First-principles data

At the r2SCAN level, monoclinic Bi₂MgPtO₆ (P2₁/c) (at T = 600 K) shows a cubic anharmonicity of the forces at classical thermal amplitudes as a percentage of the harmonic term of 20, a 100 × τ_4ph⁻¹/τ_total⁻¹ for heat-carrying modes of 9 and a coherence contribution to lattice thermal conductivity in percent of 26.

At the r2SCAN+SOC level, electrons in Cs2LiVO4 (Cmc21) (remark: The electrons are so heavy that they may hop rather than move in bands, which the calculation assumes) shows a Seebeck coefficient (1e+18 cm⁻³ doping, 600 K) of -803 μV/K, a Seebeck coefficient (1e+19 cm⁻³ doping, 600 K) of -605 μV/K, a Seebeck coefficient (1e+20 cm⁻³ doping, 600 K) of -406 μV/K and a Seebeck coefficient (1e+21 cm⁻³ doping, 600 K) of -207 μV/K.

According to r2SCAN, monoclinic SrCu₂(TeO₃)₂Cl₂ (P2₁) (at T = 600 K) has a cubic anharmonicity of the forces at classical thermal amplitudes as a percentage of the harmonic term of 25, a 100 × τ_4ph⁻¹/τ_total⁻¹ for heat-carrying modes of 14 and a coherence contribution to lattice thermal conductivity in percent of 40.

According to r2SCAN+rVV10, CaMg2Sb2 (P-3m1) (at 600 K) has a lattice contribution to the thermal conductivity along a within one grain of size 100 nm of 2.1 W m⁻¹ K⁻¹, a lattice thermal conductivity along the b axis within a single 100 nm grain of 2.1 W m⁻¹ K⁻¹ and an intragrain lattice thermal conductivity along c for a grain size of 100 nm of 1.7 W m⁻¹ K⁻¹.

According to r2SCAN+rVV10, TiS3 (Cmcm) (remark: has imaginary modes) has a wavenumber of the most imaginary phonon mode of -21 1/cm and an upper limit of the phonon spectrum of 578 1/cm.

At the r2SCAN level, trigonal Y₆ZnGe₂S₁₄ (P3) (remark: signs depend on the cell's orientation) shows a linear electrooptic coefficient r13 (ionic term) of -2.12 pm/V, a linear electrooptic coefficient r51 (ionic term) of -0.64 pm/V, a linear electrooptic coefficient r33 (ionic term) of 0.26 pm/V, a linear electrooptic coefficient r22 (ionic term) of 0.15 pm/V, a linear electrooptic coefficient r41 (ionic term) of 0.05 pm/V and a linear electrooptic coefficient r11 (ionic term) of 0.03 pm/V.

According to r2SCAN, orthorhombic YRuSi (Pnma) has an Y phonon band center of 148 1/cm, a Ru phonon band center of 151 1/cm and a Si phonon band center of 289 1/cm.

At the r2SCAN+SOC level, electrons in monoclinic Ca₅Si₂N₆ (C2/m) shows a Seebeck coefficient (1e+18 cm⁻³ doping, 300 K) of -566 μV/K, a Seebeck coefficient (1e+19 cm⁻³ doping, 300 K) of -368 μV/K, a Seebeck coefficient (1e+20 cm⁻³ doping, 300 K) of -178 μV/K and a Seebeck coefficient (1e+21 cm⁻³ doping, 300 K) of -48 μV/K.

According to r2SCAN+rVV10, monoclinic La₂YScSe₆ (P2₁/c) (remark: without LO-TO splitting) has a highest-frequency Γ mode without LO–TO splitting of 253 1/cm.

According to r2SCAN, Mg2Si (Fm-3m) has a r2SCAN band gap at 300 K of 0.39 eV. Experiment gives it a band gap of 0.77 eV (cubic).

According to r2SCAN, orthorhombic Ni₂Pd (Immm) (remark: In frozen waves, with the same functional and other k-points, the mode nearest to the one at 249i cm⁻¹ lies at 106, so that frequency is doubtful) has a bulk modulus of elasticity of 199 GPa.

At the HSE06+SOC level, holes in orthorhombic Ba₄InTaO₈ (Cmmm) shows a Seebeck coefficient (1e+18 cm⁻³ doping, 600 K) of 759 μV/K, a Seebeck coefficient (1e+19 cm⁻³ doping, 600 K) of 561 μV/K, a Seebeck coefficient (1e+20 cm⁻³ doping, 600 K) of 368 μV/K and a Seebeck coefficient (1e+21 cm⁻³ doping, 600 K) of 198 μV/K.